| formula | space group | case | method | remark | result |
|---|---|---|---|---|---|
| Y-substituted polar orthorhombic HfO2 with Y on 12.5% of cation sites and 3.12% of the O sites vacant to compensate it | - | ε_biax = 0%, (111) film, one Hf28Y4O62 SQS, monodomain, axes: 1 long, 3 along P (P = 0 in fluorite) | r2SCAN+rVV10 | not checked against measurements | elastic constant C44 79 GPa; elastic constant C55 60 GPa; elastic constant C66 106 GPa |
| clean Si(100)-p(2×2) with buckled dimers | - | etch step CH3F(g) → CH3 (on 1 Si) + F (on 1 Si) (CH3F breaking its C-F bond), lateral cell area of 1.18 nm² | transition-state theory on RPBE//r2SCAN+rVV10 | not checked against measurements | log10 of the rate in s⁻¹ at which a free site reacts over the barrier with the gas at 1 Torr, 25 °C -4.4; log10 of the rate in s⁻¹ at which a free site reacts over the barrier with the gas at 1 Torr, 250 °C -1.7; log10 of the rate in s⁻¹ at which a free site reacts over the barrier with the gas at 1 Torr, 600 °C -0.1 |
| amorphous 1:3:2 indium-gallium-zinc oxide | - | Ga atom (bonded to 4 O; 2.83 Å from the defect) at an O vacancy (charge +2; the missing O was bonded to 3 Ga; nearest metals Ga at 2.3 Å, Ga at 2.6 Å, Ga at 2.8 Å, Ga at 2.8 Å and Zn at 2.9 Å) | HSE06 on r2SCAN geometries | such values missed their lab check; a learned potential made the glass | ⁷¹Ga quadrupole coupling constant (C_Q) 26.7 MHz |
| SiH3OC(CF3)(CHC(CF3)(O)) on the (211) surface of iridium | - | - | r2SCAN+rVV10//rev-vdW-DF2 | the same calculation in rev-vdW-DF2 missed its lab check; some starts fell apart, so it may be short-lived | adsorption energy E_ads (negative = bound) -3.29 eV; formation energy referenced to gas-phase H2O, CH4, SiH4, HF and H2 7.02 eV |
| gas-phase reaction SiH4 + H2O → SiH3(OH) + H2 | - | - | ωB97M-V//PBE0-D3(BJ) | not checked against measurements; the barrier from the reactants' complex may be much higher | Δ‡H (one step, 298 K, from separated reactants) 153.6 kJ mol⁻¹; Gibbs free energy of activation at 298 K and 1 bar (one step, relative to separated reactants) 189 kJ mol⁻¹; Gibbs free energy of activation at 500 K and 1 bar (one step, relative to separated reactants) 213 kJ mol⁻¹; Gibbs free energy of activation at 700 K and 1 bar (one step, relative to separated reactants) 237 kJ mol⁻¹ |
| OH-terminated α-cristobalite SiO2(101), 4.9 single SiOH/nm² | - | reaction O-Hf(NEtMe)3* + O3 → O-Hf(NEtMe)2(NMeCHMe-OOOH)* (oxidant's insertion; following O-H* + Hf(NEtMe)4 → O-Hf(NEtMe)3* + HNEtMe; the grafted Hf is bonded to one O and one OH of the surface), 1.63 nm² slab cell | r2SCAN+rVV10 | - | ΔZPE of the transition state relative to the separated reactants -0.07 eV; ΔZPE of reaction (separated reactants → product) 0.11 eV |
| unsupported (-111) nanosheet comprising 5 cationic layers of m-HfO2 (P21/c) | - | exchange of one O for 2 F on both faces, 2 per face per 44 Å² cell | r2SCAN+rVV10 | not checked against measurements | surface stress f along the 6.69 Å cell axis (f > 0 for tension) 1.54 N/m; transverse surface stress (90° to the 6.69 Å cell axis, tensile > 0) 0.29 N/m; magnitude of the surface shear stress along the 6.69 Å cell edge 1.54 N/m |
| gas-phase reaction ZrCl(NMe2)3 → Zr(NMe2)3 + Cl | - | - | CCSD(T)//PBE0-D3(BJ) | not checked against measurements | bond dissociation enthalpy (BDE) at 298 K 521.7 kJ mol⁻¹ |
| clean tungsten (110) surface | - | reaction Ru(chd)(CO)3 → C9H7O3Ru* + H* (by C-H scission; Ru(chd)(CO)3 = tricarbonyl(1,3-cyclohexadiene)ruthenium), 1.13 nm² supercell, gas pressure 10 Pa | transition-state theory on r2SCAN+rVV10 | this method missed its lab check on sticking probabilities; assumes that the H is carried off; with estimated vibrations | log₁₀ of the net reaction rate per surface site (s⁻¹) at 150 °C, side reactions ignored -6.9; log₁₀ of the net reaction rate per surface site (s⁻¹) at 250 °C, side reactions ignored -3.1; log₁₀ of the net reaction rate per surface site (s⁻¹) at 350 °C, side reactions ignored -0.5; log₁₀ of the net reaction rate per surface site (s⁻¹) at 450 °C, side reactions ignored 1.4 |
| clean (2×1)-reconstructed Si0.75Ge0.25(001) under −1.0% epitaxial strain, matched to Si | - | reaction GeH4(g) → GeH3* + H* (dissociative adsorption; GeH3 goes to the Ge atom and H to the Si atom) at the two atoms of one dimer (bare Si and bare Ge), 2.36 nm² slab cell | rev-vdW-DF2//r2SCAN+rVV10 | not checked against measurements; one random arrangement of the alloy | reactant adsorption energy (negative if bound) -0.42 eV; best-site reaction energy, separated reactants to product (best of the sites found) -1.75 eV |
| Rh(acac)3 adsorbed on bare Cu(111) | - | coverage 0.67 per nm², intact | r2SCAN+rVV10 | - | adsorbate net charge from Bader analysis -0.07 e; work function change upon adsorption -1.34 eV |
| adsorbate-free Ru(0001) | - | Mo atom (bonded to 4 N, and to 3 Ru of the surface) of intact adsorbed Mo(NMe2)4, surface coverage 0.99 nm⁻² | RPBE ΔSCF on r2SCAN+rVV10 geometries | its lab check passed, but had no case like this; its calibration, in a metal, may not carry over; less sure for a transition metal in a compound | Mo 3d5/2 core-level binding energy relative to EF (calibrated against one experimental peak) 228.72 eV |
| CuAu-I ordered InGaAs2 | P-4m2 | As on Ga's site, an ordered alloy, in its lowest form at each charge | DFT-HSE06 | not checked against measurements | CTL (+2/+1) referenced to the valence band edge, cell volume changed hydrostatically by -1.5% 0.277 eV; CTL (+2/+1) referenced to the valence band edge, cell volume changed hydrostatically by +1.5% 0.266 eV; defect level E(+2/+1) − Ev, (001) biaxial strain of -2% 0.228 eV; defect level E(+2/+1) − Ev, (001) biaxial strain of +2% 0.270 eV; transition level above the valence band top at -1% strain under uniaxial stress along [100] of the tetragonal cell, +2/+1 0.217 eV; transition level above the valence band top at +1% strain under uniaxial stress along [100] of the tetragonal cell, +2/+1 0.237 eV |
| interstitial H2 molecule in InGaZnO4 (amorphous, low density, 5.53 g/cm³) | - | averaged over void-adjacent sites | DFT-HSE06 | a learned potential made the glass; not checked against measurements | lowest single-hop migration barrier of H2 in charge state 0 0.60 eV; smallest single-jump activation barrier for converting H2 into one metal-coordinated H and one OH (q = 0) 0.71 eV |
| NH2 adsorbed on a free monolayer of h-BN | - | coverage 0.74 per nm², intact | rev-vdW-DF2//r2SCAN+rVV10 | not checked against measurements | adsorption energy (negative if bound) -0.16 eV |
| Pb2ZrTiO6 | R3m | interstitial Cu | DD-RSH-CAM | a lower state may be missing; this method missed its lab check on levels | zero-phonon line for hole capture in charge state +1 2.97 eV; Franck–Condon relaxation energy on hole trapping by the +1 charge state 1.34 eV; mean phonon energy ħω for hole capture at q = +1 52 meV; classical NMP hole-capture barrier (initial charge state +1) 0.50 eV; peak photon energy emitted if hole capture by the +1 charge state is radiative 1.63 eV; emission linewidth at 300 K for hole capture by the +1 charge state 0.71 eV |
| surface reaction NH3(ad) → NH2(ad) + H(ad) on ethylbenzene-modified Mo(110) (1.1 molecules nm⁻²) | - | 1.75 nm² cell, PhEt: ethylbenzene | harmonic transition-state theory on r2SCAN+rVV10//rev-vdW-DF2 | the same calculation in rev-vdW-DF2 missed its lab check on clean surfaces' barriers; any barrier to entering the layer is left out | log10 of the unblocked reaction probability per gas-surface encounter at 300 °C (no blocking by the layer) -0.1 |
| isolated system of one neutral krypton atom and one neutral zirconium atom | - | lowest electronic state found, relative to the separated-atom limit | scalar-relativistic LDA | not checked against measurements | V(r = 0.7 Å) 701.9 eV; V(r = 0.8 Å) 441.4 eV; V(r = 0.9 Å) 288.4 eV; V(r = 1 Å) 191.5 eV; V(r = 1.1 Å) 129.0 eV; V(r = 1.2 Å) 88.07 eV |
| cubic trimolybdenum silicide (Mo3Si) | Pm-3n | silicon-on-molybdenum antisite defect | r2SCAN + dilute-defect thermodynamics | not checked against measurements | effective energy of formation of the defect at low temperature, stoichiometric crystal 1.95 eV |
| beta-trisilicon tetranitride | P6_3/m | defect pair of an interstitial hydrogen atom and a titanium atom occupying a silicon lattice site, charge 0, spin 1/2, about Cs symmetry, nucleus: Si with 4 N at 1.67 to 1.74 Å, 3.2 Å from the atom with the most spin | PBEsol on HSE06 geometries | the isotropic part lacks core polarization | isotropic HFCC of ²⁹Si -37.5 MHz; axial component b of the ²⁹Si hyperfine tensor (A∥ = a + 2b) -2.04 MHz |
| O interstitial in amorphous In-Ga-Zn-O (In:Ga:Zn = 2:1:1) | - | site whose relaxed geometry at charge 0 is a peroxide anion, neighbors In at 2.12 and 2.22 Å for one O, Zn at 2.01 Å and In at 2.16 Å for its partner, EF at the bottom of the conduction band, ½O2 as reference | DFT-r2SCAN | a learned potential made the glass; not checked against measurements, and a related check on crystals missed; a single hole may be bound too weakly; one site in one model | charged-state formation energy (q = -1) 0.61 eV |
| 1,3-dimethylimidazol-2-ylidene adsorbed on bare TiN(100) | - | coverage 0.86 per nm², intact | rev-vdW-DF2 | the same calculation in r2SCAN+rVV10 missed its lab check | adsorption energy (negative if bound) -1.41 eV |
| substitutional O on the S site in freestanding 1T-ZrS2 monolayer | - | - | dielectric-dependent range-separated hybrid r2SCAN | - | stable charge state at midgap Fermi level 0.00 e; lone stable charge state 0.00 e |
| attack of HF(aq) that breaks the Si–N bond of Si(NHSiH3)(NH2)2-NHSiH3 (a cluster representing silicon nitride) | - | 3 additional explicit water molecules, 1 M etchant, associative mechanism | ωB97M-V/C-PCM//B3LYP-D4 | this method missed its lab check; in ωB97M-V/SMD it lies below a neighboring minimum, so is no barrier from that side | Gibbs free energy change from the isolated reactants to the second transition state (involving 2 H transfers) at 25 °C 23.8 kJ mol⁻¹; Gibbs free energy of TS3 (H transfer) relative to the separated reactants at 25 °C 30.0 kJ mol⁻¹; Gibbs free energy of the fourth transition state (Si-N bond cleavage) relative to the separated reactants at 25 °C -0.7 kJ mol⁻¹ |